{"compound": "YIrAl4Si2", "space_group": "P4/mmm", "method": "r2SCAN meta-GGA", "electric field gradient Vzz at Si [×10²¹ V/m²]": -0.02}
{"compound": "Na3Sc(BO3)2", "space_group": "P21/c", "system": "at 300 K", "method": "r2SCAN meta-GGA", "lattice thermal conductivity [W/mK]": 1.8, "κ_lat without phonon-isotope scattering [W/mK]": 1.9, "lattice thermal conductivity κL for 100 nm grains [W/mK]": 1.7, "lattice thermal diffusivity [mm²/s]": 0.70, "heat-capacity-weighted phonon–phonon linewidth in per cent of frequency": 5.4}